crystal & space group & case & theory & remark & ΔE$_{sub}$ [eV] \\
\hline
chalcopyrite ZnGeAs$_{2}$ & - & Ir$_{\mathrm{Zn}}$, 1-in-8 replacement & rev-vdW-DF2 & doubtful: it includes the strain energy of another functional's geometry & 1.20 \\
Hg1 S2 Zn1 & No. 115 & P$_{\mathrm{S}}$, 1-in-16 replacement & HSE06 & doubtful: it includes the strain energy of another functional's geometry & 2.32 \\
La1 O6 Ru1 Sb1 & No. 149 & Fe$_{\mathrm{Ru}}$, 1-in-6 replacement & r2SCAN+rVV10 & - & -1.63 \\
Ag2ZnSiO4 & Pc & Be substituting for Zn, 1 in 4 & r2SCAN+D3(BJ)-ATM & doubtful: it includes the strain energy of another functional's geometry & -2.51 \\
Nb1 Se6 Zr2 & - & As$_{\mathrm{Se}}$ (next to 1 Nb and 2 Zr) in a sheet, 1-in-18 replacement & HSE06 & doubtful: it includes the strain energy of another functional's geometry & 1.26 \\
In8 P5 Sb3 & No. 1 & Se$_{\mathrm{Sb}}$ (site 1 of 3), 1-in-6 replacement & r2SCAN+SOC & doubtful: it includes the strain energy of another functional's geometry & -0.37 \\
K2 Na2 S1 Se1 & No. 99 & I$_{\mathrm{S}}$, 1-in-4 replacement & r2SCAN+rVV10 & doubtful & 1.65 \\
L10 VIr & No. 123 & Ni$_{\mathrm{V}}$, 1-in-16 replacement & PBEsol & - & 0.55 \\